DFT-PBEsol gives monoclinic Cd$_2$Te$_3$Zn (space group C2) a calculated direct band gap of 0.777 eV.
DFT-r2SCAN gives the cubic cadmium hexafluorozirconate(001) surface (space group Fm$\bar{3}$m) (d$_{slab}$ = 16.9 Å) a calculated direct band gap of 6.492 eV.
HSEsol predicts that monoclinic FInSe (space group C2/m) has a calculated direct band gap of 2.336 eV.
DFT-HSE06 gives the (11-20) surface of MgZn3Se3Te (space group P3m1) (8.2 Å film) a calculated direct band gap of 2.837 eV.
DFT-HSE06 predicts that a (001) film of CdHfF6 (about 8 Å thick, with Cl for the outermost F) has a calculated direct band gap of 5.354 eV.
sX-LDA predicts that the triclinic Cl$_2$IRbSn(110) surface (space group P$\bar{1}$) (d$_{slab}$ = 18.4 Å) has a calculated direct band gap of 3.112 eV.
DFT-PBEsol gives the monoclinic AsGa$_2$In$_2$P$_3$(010) surface (space group Cm) (d$_{slab}$ = 6.0 Å) a calculated direct band gap of 1.024 eV.
HISS predicts that a free-standing 2D crystal of monoclinic SSeSn (space group C2/c) (3-layer) has a calculated direct band gap of 2.235 eV and a direction-averaged hole mass m$_h$ (harmonic mean) of 0.629 mₑ.
DFT-HSE06 predicts that the tetragonal Cl$_2$Cs$_2$I$_2$Sn(100) surface (space group I4/mmm) (d$_{slab}$ = 8.3 Å) has a calculated direct band gap of 2.729 eV. As measured, bulk Cl2Cs2I2Sn (I4/mmm) has an optical gap of 2.62 eV (powder, diffuse reflectance).
HSE06@PBE gives the (11-20) surface of MgZnSSe (space group R3m) (6.0 Å film) a calculated direct band gap of 3.517 eV.
DFT-PBEsol predicts that the monoclinic ordered CdS$_{0.4}$Se$_{0.6}$(100) surface (space group C2) (d$_{slab}$ = 14.2 Å) has a calculated direct band gap of 0.801 eV.
HSE06@PBE predicts that GeSiO4 (space group P21/c) has a calculated direct band gap of 5.101 eV.
DFT-HSE06 gives the trigonal ordered Hg$_{0.25}$Zn$_{0.75}$S(11$\bar{2}$0) surface (space group P3m1) (d$_{slab}$ = 7.7 Å) a calculated direct band gap of 2.882 eV.
r2SCAN+D3(BJ)-ATM predicts that monoclinic In$_3$S$_6$Sc (space group P2$_1$/m) has a calculated direct band gap of 1.844 eV.
HISS predicts that rhombohedral O$_3$OsTl (space group R$\bar{3}$) (remark: doubtful: the gap is so narrow that the bands may be crossed or inverted) has a calculated direct band gap of 0.275 eV.
DFT-HSE06 gives the tetragonal AcN$_4$VZn$_2$(100) surface (space group I$\bar{4}$2m) (d$_{slab}$ = 5.3 Å) a calculated direct band gap of 1.365 eV.